* electron-attachment-induced fragmentation of vapor-phase GaHBr2 into GaHBr⁻ and neutral Br: CCSD(T)//ωB97X-D3(BJ) (remark: not checked against measurements) thermochemical onset at 0 K 1.64 eV
* formation of the Ru(CO)2⁺/H⁻ ion pair in electron collisions with free RuH(CO)2 molecules: PBE0-D3(BJ)//ωB97X-D3(BJ) (remark: not checked against measurements) thermochemical onset at 0 K 9.51 eV
* the gas-phase dissociative electron attachment e⁻ + HOCH2CH2OH → HOCHCH2OH + H⁻, parent molecule: ethylene glycol: ωB97M-V//ωB97X-D3(BJ) (remark: not checked against measurements) thermochemical onset at 0 K 3.20 eV
* appearance of Cl⁺ from gaseous SnHCl2 under electron impact (co-products: SnHCl + 2 e⁻): PBE0-D3(BJ)//ωB97X-D3(BJ) (remark: not checked against measurements) thermochemical onset at 0 K 15.50 eV
* dissociative ionization of gas-phase SiH3(SH) by electron impact to give SiH2(SH)⁺ + H + 2e⁻: r2SCAN-D4//ωB97X-D3(BJ) (remark: not checked against measurements) thermochemical onset at 0 K 11.06 eV
* gas-phase dissociative ionization e⁻ + SiH3CH2SiH2Me → SiH2Me⁺ + CH2SiH3 + 2 e⁻, parent molecule: 1,3-disilabutane: ωB97M-V//ωB97X-D3(BJ) (remark: not checked against measurements) thermochemical onset at 0 K 11.06 eV
* the gas-phase dissociative electron attachment e⁻ + InMe(OSiH3) → In(OSiH3)⁻ + CH3: PBE0-D3(BJ)//ωB97X-D3(BJ) (remark: not checked against measurements) thermochemical onset at 0 K 0.16 eV
* dissociative ionization of gas-phase CH2Br by electron impact to give CHBr⁺ + H + 2e⁻: B2GP-PLYP-D3(BJ)//ωB97X-D3(BJ) (remark: not checked against measurements) thermochemical onset at 0 K 13.24 eV
* the gas-phase dissociative ionization e⁻ + SiH3(iBu) → SiH3 + iBu⁺ (rearranged) + 2 e⁻: CCSD(T)//ωB97X-D3(BJ) (remark: not checked against measurements) thermochemical onset at 0 K 10.20 eV
* gas-phase negative ion formation via e⁻ + GeFCl → GeF + Cl⁻: B2GP-PLYP-D3(BJ)//ωB97X-D3(BJ) (remark: not checked against measurements) thermochemical onset at 0 K 0.68 eV
* gas-phase dissociative ionization e⁻ + MoCp2Me2 → MoCp2Me⁺ + CH3 + 2 e⁻: B2GP-PLYP-D3(BJ)//ωB97X-D3(BJ) (remark: not checked against measurements; a ground state's spin is unsure) thermochemical onset at 0 K 7.87 eV
* gas-phase dissociative ionization e⁻ + InMe2(O2CH) → InMe(O2CH)⁺ + CH3 + 2 e⁻: ωB97M-V//ωB97X-D3(BJ) (remark: not checked against measurements) thermochemical onset at 0 K 9.55 eV
* gas-phase ion-pair formation e⁻ + SiMe3(OAc) → SiMe3⁺ + OAc⁻ + e⁻: ωB97M-V//ωB97X-D3(BJ) (remark: not checked against measurements) thermochemical onset at 0 K 8.23 eV
* formation of the Fe(CO)4⁺/Br⁻ ion pair in electron collisions with free FeBr(CO)4 molecules: ωB97M-V//ωB97X-D3(BJ) (remark: not checked against measurements; a ground state's spin is unsure) thermochemical onset at 0 K 6.42 eV
* the gas-phase dissociative ionization e⁻ + HfCl(OH) → Hf(OH)⁺ + Cl + 2 e⁻: ωB97M-V//ωB97X-D3(BJ) (remark: not checked against measurements; the spin-orbit correction may lower a closed shell slightly too much; spin-contaminated) thermochemical onset at 0 K 11.62 eV
* the gas-phase dissociative ionization e⁻ + isoprene → CH2CHCCH2⁺ + CH3 + 2 e⁻, parent molecule: 2-methyl-1,3-butadiene: B2GP-PLYP-D3(BJ)//ωB97X-D3(BJ) (remark: this method's mean absolute error is over its lab check's limit) thermochemical onset at 0 K 11.21 eV
* gas-phase dissociative ionization e⁻ + SiCl2(OEt) → SiCl(OEt)⁺ + Cl + 2 e⁻: ωB97M-V//ωB97X-D3(BJ) (remark: not checked against measurements) thermochemical onset at 0 K 11.58 eV
* gas-phase dissociative ionization e⁻ + ReO2Me → ReO2 + CH3⁺ + 2 e⁻: PBE0-D3(BJ)//ωB97X-D3(BJ) (remark: not checked against measurements) thermochemical onset at 0 K 13.32 eV
* gas-phase dissociative electron attachment e⁻ + Li(dmae) → Li + dmae⁻, dmae: 2-dimethylaminoethoxo: B2GP-PLYP-D3(BJ)//ωB97X-D3(BJ) (remark: not checked against measurements) thermochemical onset at 0 K 2.51 eV
* gas-phase dissociative ionization e⁻ + AlCl2(hfac) → AlCl2⁺ + hfac + 2 e⁻, hfac: hexafluoroacetylacetonato: PBE0-D3(BJ)//ωB97X-D3(BJ) (remark: not checked against measurements) thermochemical onset at 0 K 13.69 eV
* gas-phase negative ion formation via e⁻ + GaH3(NH3) → GaH2(NH3) + H⁻: B2GP-PLYP-D3(BJ)//ωB97X-D3(BJ) (remark: not checked against measurements) thermochemical onset at 0 K 2.98 eV
* gas-phase dissociative ionization e⁻ + MeCN → CN⁺ + CH3 + 2 e⁻, parent molecule: acetonitrile: ωB97M-V//ωB97X-D3(BJ) thermochemical onset at 0 K 19.38 eV
* electron-attachment-induced fragmentation of vapor-phase MoSF2 into MoSF⁻ and neutral F: CCSD(T)//ωB97X-D3(BJ) (remark: not checked against measurements; some of this molecule's thresholds have a large triples correction; a ground state's spin is unsure) thermochemical onset at 0 K 3.67 eV
* gas-phase dissociative electron attachment e⁻ + SeMe(iPr) → Se(iPr) + CH3⁻: B2GP-PLYP-D3(BJ)//ωB97X-D3(BJ) (remark: not checked against measurements) thermochemical onset at 0 K 2.62 eV